{"compound": "monoclinic CeBr₂Cl₂", "space_group": "P2/c", "method": "r2SCAN+rVV10", "formation energy [eV/atom]": -2.0}
{"compound": "triclinic CH₅N₅O₆PbS", "space_group": "P1̄", "method": "r2SCAN+rVV10", "formation energy [eV/atom]": -0.4}
{"compound": "monoclinic TcCuCa₂O₆", "space_group": "P2₁/c", "method": "r2SCAN+U", "formation energy [eV/atom]": -2.2}
{"compound": "rhombohedral CoK₂CsH₆", "space_group": "R3̄", "method": "r²SCAN", "formation energy [eV/atom]": -0.3}
{"compound": "triclinic Nb₂TaTi₄Hf₂", "space_group": "P1̄", "method": "r²SCAN", "formation energy [eV/atom]": 0.1}
{"compound": "orthorhombic MnMoP", "space_group": "Pnma", "method": "r²SCAN", "formation energy [eV/atom]": -0.5}
{"compound": "monoclinic PuBr₂Cl₃", "space_group": "Cm", "method": "r2SCAN+rVV10", "formation energy [eV/atom]": -1.5}
{"compound": "Nb3SeCl7", "space_group": "P3m1", "method": "r2SCAN+rVV10", "formation energy [eV/atom]": -1.6}
{"compound": "tetragonal In₂NbTi", "space_group": "P4/mmm", "method": "r²SCAN", "formation energy [eV/atom]": -0.2}
{"compound": "tetragonal Pt₂RhNi", "space_group": "I4/mmm", "method": "r²SCAN", "formation energy [eV/atom]": -0.1}
{"compound": "Y2Au5Al8Si2", "space_group": "Cmmm", "method": "r²SCAN", "formation energy [eV/atom]": -0.6}
{"compound": "rhombohedral Sn₂Pd₄MgY", "space_group": "R3̄m", "method": "r²SCAN", "formation energy [eV/atom]": -0.8}
{"compound": "tetragonal AlRh₂Mg₂", "space_group": "P4/mbm", "method": "r²SCAN", "formation energy [eV/atom]": -0.7}
{"compound": "orthorhombic Cu₆ZrHf", "space_group": "Pmm2", "method": "r²SCAN", "formation energy [eV/atom]": -0.1}
{"compound": "PtGeSi", "space_group": "P21/c", "method": "r²SCAN", "formation energy [eV/atom]": -0.4}
{"compound": "hexagonal InHfH", "space_group": "P6̄m2", "method": "r²SCAN", "formation energy [eV/atom]": -0.4}